First-principles data

| compound | symmetry | system | theory | remark | result |
|---|---|---|---|---|---|
| gas-phase ion-pair formation e⁻ + GaMe3(CO) → GaMe2(CO)⁺ + CH3⁻ + e⁻ | - | - | r2SCAN-D4//ωB97X-D3(BJ) | not checked against measurements | thermodynamic threshold (T = 0 K) 8.85 eV |
| Mo((CH3)3CN)2 adsorbed on Mo(111) | - | - | rev-vdW-DF2 | this method missed its lab check | reaction energy to form it from solid molybdenum and gaseous CH4, NH3 and H2 2.05 eV |
| cubic ZrN | Fm-3m, cubic | Mn diffusing interstitially | DFT-r2SCAN | - | q_Bader(Mn) at the transition state -0.03 e; magnetic moment of Mn at the transition state 0.0 μB; relaxation volume at the saddle point 17.3 Å3; shortest Mn-N interatomic distance at the saddle point 1.86 Å; shortest Mn-Zr interatomic distance at the saddle point 2.00 Å |
| ZB GaAs | - | substitutional Rh impurity at the Ga site | DD-RSH-CAM | - | minimum Rh–As interatomic distance in charge state -2 2.37 Å; Rh displacement from the ideal lattice site, charge state -2 0.24 Å |
| glassy InGaZnO4 | - | O atom (bonded to 1 Ga and 3 Zn; 3.43 Å from the defect) at an O vacancy (charge +2; the missing O was bonded to 1 Ga and 2 Zn; nearest metals Zn at 2.2 Å, Ga at 2.5 Å, Zn at 2.8 Å, Ga at 3.1 Å and Ga at 3.5 Å) | DFT-r2SCAN | not checked against measurements; a learned potential made the glass; without the cell's charged background, about 0.2 eV higher per unit of positive charge; with the core hole its sign may differ | O 1s binding energy shift without final-state effects, relative to the O average in the defect-free film 0.56 eV; initial-state contribution to the O 1s binding energy shift, referenced to the same atom with no defect present 0.21 eV |
| amorphous Si3N4 film surface with NH2 and NH site densities of 4.3 and 4.3 nm⁻², respectively | - | reaction N-H* + Hf(NO3)4 → N-Hf(NO3)3* + HNO3 at a full inhibitor layer of acetylacetone (enol) (bound by Hacac + NH2* → C5H7O2* + NH3; 3.4 per nm²), less one molecule per cell,, 1.16 nm² periodic slab model | r2SCAN+rVV10 | not checked against measurements; from a constrained structure, not a true saddle; its edge-sharing tetrahedra may be unusually reactive; one patch of a glass that a learned potential made; the slab has a lower form; the true top may be higher | E_TS − E(separated reactants) 0.95 eV; activation barrier from the adsorbed state 2.67 eV; TS energy on the inhibited surface relative to that on the uninhibited surface, each at its best site 1.73 eV |
| loss of CHF2 from CF3CH2CHF2 to give CF3CH2 in the gas phase | - | parent molecule: 1,1,1,3,3-pentafluoropropane | r2SCAN-D4//ωB97X-D3(BJ) | not checked against measurements | energy required to break the bond at T = 0 K 3.67 eV |
| CH2NC(CH3)NCH(ads) → CH2NC(CH3)NC(ads) + H(ads) on Ni-terminated δ-Ni2Si(100) (axes b < a < c) | - | - | RPBE//rev-vdW-DF2 | - | forward activation barrier from the adsorbed reactant 0.57 eV |
| HfO2 | Pca21 | interstitial H next to interstitial H, charge +1, spin 1/2, about C1 symmetry, nucleus: O with 4 Hf at 2.11 to 2.29 Å, 2.66 Å from the atom with the most spin | DFT-HSE06 | this charge is never the stable one; the electron may be partly the host's own | ¹⁷O principal hyperfine coupling constant (smallest in magnitude) -10.2 MHz; ¹⁷O A-tensor eigenvalue of intermediate magnitude -10.6 MHz; largest-magnitude principal value of the ¹⁷O hyperfine tensor -35.7 MHz; core contribution to the ¹⁷O Fermi contact term 6.03 MHz |
| Si DB with Si_2O backbonding near the Al2O3/Si(001) interface | - | 0.6 Å into the Si from interface 1, the upper (001) face of Si against Al2O3, total charge +1, reaction: Si-H + H on an anion → bare Si + H2 | r2SCAN + harmonic transition-state theory | one path at one site in one model; only H's modes are counted; no tunnelling; the same calculation in HSE06 missed its lab check | k_H/k_D for the forward reaction at 125 °C 2.8; k_H/k_D for the forward reaction at 400 °C 1.8 |
| diamond cubic Si | Fd-3m, cubic | interstitial Sc, net magnetization 1 μB (q = +2), 2 μB (q = +1) | DD-r2SCAN + one-dimensional multiphonon theory with HSE06 coupling | the spin is unsure; from an extrapolated curve; other routes probably dominate; such values missed their lab check badly, and real capture can be far faster | σ_p (direct multiphonon, 300 K, q = +1) 3.1e-23 cm² |
| free-standing (112) slab of tetragonal (P42/nmc) ZrO2 with 12 cation layers | - | orientation given in the axes of a 3.6 × 3.6 × 5.2 Å cell, both faces clean | r2SCAN+rVV10 | not checked against measurements | mean Bader charge of the cations in cation layer 1, counted inward from the surface and averaged over the two faces 2.60 e; mean Bader charge of the cations in cation layer 2, counted inward from the surface and averaged over the two faces 2.66 e; mean Bader charge of the cations in cation layer 3, counted inward from the surface and averaged over the two faces 2.69 e; mean Bader charge of the cations in cation layer 4, counted inward from the surface and averaged over the two faces 2.68 e; mean Bader charge of the cations in cation layer 5, counted inward from the surface and averaged over the two faces 2.69 e; mean Bader charge of the cations in cation layer 6, counted inward from the surface and averaged over the two faces 2.69 e |
| rhombohedral Al5Mo | R-3c, rhombohedral | substitutional Cl impurity at the Al site, Al site, Wyckoff 12c | PBEsol + defect scattering theory | not checked against measurements | orientationally averaged specific residual resistivity (dilute limit) 40.3 μΩ cm per at.% |
| O/TiN(111) (1 ML in bulk-continuation N sites, 1/3 of the O present as OH) | - | O atom (bonded to Ru, and to Ti of the surface; one of 2 alike) of intact adsorbed RuO4, 1.08 nm⁻² coverage | RPBE ΔSCF on r2SCAN+rVV10 geometries | its lab check passed, but had no case like this; an idealized termination; partly dissociated, with a bond stretched by over 18%; a bond of the surface opens | binding energy E_b of the oxygen 1s level with respect to the Fermi energy after calibration to one experimental line 529.95 eV |
| single copper adatom on Ru(0001) whose surface layer is a quarter Zr | - | - | RPBE | not checked against measurements; the added element's arrangement is assumed | ΔE_hop, easy direction 0.556 eV |
| the aqueous cleavage of the In-N bond of InCl2(H2O)-NH2 (a cluster model of InN) by acid hydrolysis with H3O⁺ | - | 3 further explicit waters, etchant at 1 mol/L, hydrolysis | r2SCAN-D4/SMD//B3LYP-D4 | this method missed its lab check; the change with temperature is unreliable; the metal has fewer neighbors than in many solids, so may react far more easily than its film; the metal may hold too few waters; ωB97M-V's barriers on metals are below measured ones | decadic logarithm of the Eyring–Polanyi rate per bond in s⁻¹ at 80 °C with etchant at 1 mol dm⁻³ 3.9; decadic logarithm of the Eyring–Polanyi rate per bond in s⁻¹ at 160 °C with etchant at 1 mol dm⁻³ 5.5 |
| clean RuAl(110) surface | - | Cl atom (in Cl4Mo; bonded to Mo, and to Al of the surface) of reacted MoCl5 (split into Cl4Mo (on Al and Ru) and Cl (on Al and Ru)), 1.00 nm⁻² coverage | PBEsol ΔSCF on r2SCAN+rVV10 geometries | not checked against measurements; other products may be lower | ΔBE(Cl 2p3/2) vs. Cl bonded to H in HCl(g) (adsorbate-free surface work function Φ added) -3.90 eV |
| AbA-BcB-CaC-AbA-BcB stacked MoS2 with layer number N = 5 | - | registry given bottom first, anions in caps | r2SCAN+rVV10 | not checked against measurements | mean electrostatic potential at the atomic positions in layer 2 referenced to that in layer 1 (bottom layer counted first) -46.9 mV; electron transfer into layer 2 from the underlying layer 1 1.68 ×10¹² cm⁻²; mean electrostatic potential at the atomic positions in layer 3 referenced to that in layer 2 (bottom layer counted first) -56.1 mV; electron transfer into layer 3 from the underlying layer 2 1.77 ×10¹² cm⁻²; mean electrostatic potential at the atomic positions in layer 4 referenced to that in layer 3 (bottom layer counted first) -56.7 mV; electron transfer into layer 4 from the underlying layer 3 1.77 ×10¹² cm⁻² |
| Si2N2O | Cmc21 | vacancy of N, net spin 0 μB at charge -1 and 1 μB at charge -2 | HISS | this method missed its lab check | (1−/2−) defect level above the top of the valence band 6.80 eV; (1−/2−) defect level below the bottom of the conduction band 0.63 eV |
| 4H-SiC (P63mc) with Ga on 2.78% of the C sites (1.3×10²¹ cm⁻³) | - | periodic array of neutral dopants, site beside 4 Si (hexagonal), at the undoped r2SCAN lattice, site symmetry 3m, no spin-orbit coupling | DFT-r2SCAN | not checked against measurements; another form is close in energy, and other methods may prefer it; the valence band edge is ill-defined | doping-induced shift of the lowest level of the split valence band edge (majority spin) -0.191 eV; majority-spin spectral weight of the lowest VBM sublevel 75 %; doping-induced energy shift of the second-lowest VBM sublevel, majority spin 1.280 eV; spectral weight of the second-lowest VBM-derived level (majority spin) 19 % |
| amorphous TiO2 with 4.1 OH per 100 Å² of surface | - | H2 adsorbed on a full inhibitor layer of acetylacetone (enol) (bound by Hacac + OH* → C5H7O2* + H2O; 2.0 per nm²), 1.46 nm² slab cell, gas phase at 10 Pa | transition-state theory on rev-vdW-DF2//r2SCAN+rVV10 | r2SCAN+rVV10 missed its lab check on layers' densities and losses; one patch of a glass that a learned potential made | log10(equilibrium coverage) of the molecularly adsorbed species at 250 °C, as a fraction of sites and with reactions neglected -7.9 |
| shorted MIM capacitor with a wurtzite Al0.75Y0.25N(0001) dielectric and Cu(111) electrodes | - | film: 8 cation layers, single domain, alloy ordering: zigzag minority-cation chains, electrodes: FCC Cu strained to film, interfaces: abrupt | r2SCAN+rVV10 | this method missed its lab check; includes any change in the interface's bonding | Δφ_Bn on switching P from pointing toward the electrode to pointing away from it -0.11 eV; Δφ_Bn on switching P from pointing toward the electrode to pointing away from it, scaled to the thick-film limit -0.11 eV; λ_eff -0.004 Å |
| low-cristobalite SiO2 (101) facet terminated by single silanols at 4.9/nm² | - | S atom (in HHfI2S; bonded to H and Hf; accepting an H bond from O) of the adsorbed product of the step O-HfI3* + H2S → O-HfI2(SH)* + HI (earlier: HfI4 binds at O-H and loses I as HI), 0.61 nm⁻² coverage | r2SCAN on r2SCAN+rVV10 geometries | the product may have lower forms | ground-state partial charge on S from Bader analysis -0.47 e; Bader charge on S in the core-hole state, including the charge of the hole -0.30 e; number of electrons gained by the adsorbate on core-hole formation from Bader analysis, which overestimates the charge transfer 0.15 |
| monoclinic (P21/c) Hf0.5Zr0.5O2 with Er on 6.25% of the cation sites and compensating vacancies on 1.56% of the O sites | - | stress-free, one quasi-random Hf15Zr15Er2O63 cell | DFT (LDA) | not checked against measurements | mean electronic dielectric constant 5.05 |
| C14 WBe2 | P6_3/mmc, hexagonal | r2SCAN-relaxed structure | HSE06 + Boltzmann transport with a constant mean free path | not checked against measurements | orbital magnetoresistance with the field perpendicular to the current (three-axis average, field × mean free path = 100 T nm) 3.1 %; orbital magnetoresistance with the field perpendicular to the current (three-axis average, field × mean free path = 1000 T nm) 90 %; orbital Δρ_∥/ρ_0 averaged over three axes at Bℓ = 100 T·nm 1.8 %; orbital Δρ_∥/ρ_0 averaged over three axes at Bℓ = 1000 T·nm 39 % |
| gas-phase reaction GaHMe2 → GaMe2 + H | - | - | ωB97M(2)//PBE0-D3(BJ) | not checked against measurements | DH_298 (bond dissociation enthalpy) 339.1 kJ mol⁻¹ |
| amorphous Al2O3 with 7.2 OH per 100 Å² of surface | - | inhibitor layer of 1-hexyne (bound by BuCCH + H* → C6H11*), 1.11 nm² periodic slab model | rev-vdW-DF2//r2SCAN+rVV10 | r2SCAN+rVV10 missed its lab check on layers' densities and losses; one patch of a glass that a learned potential made; sensitive to the site; the slab has a lower form; this layer may not form | saturation coverage θ_sat (filled until no sites remain or further molecules gain over 0.6 eV less than the first) 3.6 molecules per nm² |
| glassy In2O3 | - | In atom (bonded to 5 O at 2.07 to 2.26 Å), quenched structure 1, no defects | DFT-r2SCAN | such values missed their lab check, which had only other elements; a learned potential made the glass | ¹¹⁵In quadrupolar coupling constant C_Q 174 MHz; quadrupole asymmetry parameter η 0.79 |
| *SiCl3N(C(CH3)(NCH3))(CH3) dissociation to *Me-amd + *SiCl3 on the Si termination of RhSi(011) (MnP-type cell with b < a < c) | - | Me-amd: N,N'-dimethylacetamidinate | optB88-vdW//rev-vdW-DF2 | not checked against measurements; a lower, chelated state may have been missed | reaction energy relative to isolated adsorbed species, without coadsorbate interactions -1.12 eV |
| SiH2F2* → SiH2F* + F* on the Si/Ti-terminated C54-TiSi2(131) surface (lattice parameters a < b < c) | - | - | RPBE//rev-vdW-DF2 | not checked against measurements | reaction energy relative to isolated adsorbed species, without coadsorbate interactions -1.02 eV |
| the reaction SiH2OCH3* → CH3O* + SiH2* on Si-terminated TaSi2(10-12) | - | - | harmonic transition-state theory on rev-vdW-DF2 | this method missed its lab check on barriers; the surface itself rearranges | log10 k_fwd (s⁻¹) at 200 °C 11.0; log10 k_fwd (s⁻¹) at 300 °C 11.4; log10 k_fwd (s⁻¹) at 400 °C 11.6 |
| Langmuir-Hinshelwood step hfac* + N2H4* → Hhfac* + NH2NH* on Rh(111) | - | Hhfac: hexafluoroacetylacetone (enol), hfac: hexafluoroacetylacetonate | r2SCAN+rVV10//rev-vdW-DF2 | not checked against measurements; the slab's lower magnetic state isn't used | reaction energy relative to isolated adsorbed species, without coadsorbate interactions -0.36 eV |